Computed values

| crystal | symmetry | case | functional | remark | result |
|---|---|---|---|---|---|
| Sr2PtAu3 | R-3m | - | PBEsol | - | elastic constant C33 160.6 GPa; elastic constant C44 39.35 GPa; Poisson's ratio (Hill average) 0.368; longitudinal speed of sound in a polycrystal 3.258 km/s; transverse speed of sound in a polycrystal 1.488 km/s; elastic Debye temperature 180.3 K |
| CsHF | C2/m | - | PBEsol | - | formation energy -1.8 eV per atom |
| monoclinic ordered GeS₀.₅Te₀.₅ | Cm, No. 8 | (001) plane strained biaxially by +0.5% | PBEsol | - | lowest optical phonon at the zone centre (negative if imaginary) 57.75 cm⁻¹; mean lattice thermal conductivity at 300 K 1.457 W/(m K); mean lattice thermal conductivity at 300 K with a single isotope of each element 1.467 W/(m K) |
| cubic AuLi₂Zn | F-43m, No. 216 | - | PET-OMat-S (machine-learned potential) | - | formation energy -0.5 eV per atom |
| MgVGe | P4/nmm | - | PBEsol+DMFT | - | largest lasting moment of a d shell in the paramagnet 0.329 μB; largest instantaneous moment of a d shell 1.930 μB; mass enhancement of the quasiparticles 1.379 |
| L12 PtNi₃ | - | (110) plane strained biaxially by +2% | HSEsol | doubtful: the cells may be in different spin or electronic states, so their differences needn't come from the stated change | lowest optical phonon at the zone centre (negative if imaginary) 137.9 cm⁻¹ |
| tetragonal ordered MgSe₀.₂Te₀.₈ | I-4m2, No. 119 | -3% equibiaxial strain in (001), other strain components zero | PBEsol+D3 | - | theoretical smallest direct gap 2.518 eV |
| monoclinic In₃GaP₃As | Cm, No. 8 | in the In₃GaP₃Sb lattice | MACE-MPA-0 (machine-learned potential) | without LO-TO splitting | highest zone-center phonon frequency 303 cm⁻¹ |
| HfFe2Pd9 | P-3m1 | - | MACE-MPA-0 (machine-learned potential) | not the ground state | transverse speed of sound in a polycrystal 2.596 km/s; elastic Debye temperature 347.3 K |
| tetragonal Rh₂PdAl₃ | P4/mmm, No. 123 | - | PBEsol | - | resistivity times mean free path, ρλ (along c) 9.272 10⁻¹⁶ Ω m²; Poisson's ratio (Hill average) 0.323; longitudinal speed of sound in a polycrystal 6.097 km/s; transverse speed of sound in a polycrystal 3.115 km/s; elastic Debye temperature 436.6 K |
| tetragonal Ba₂InO₃F | P4/nmm, No. 129 | (001) plane strained biaxially by -2% | PBEsol | without LO-TO splitting | highest zone-center phonon frequency 632 cm⁻¹ |
| trigonal Hg₆SSe₅ | P3m1, No. 156 | - | PBEsol | without LO-TO splitting | highest zone-center phonon frequency 245 cm⁻¹ |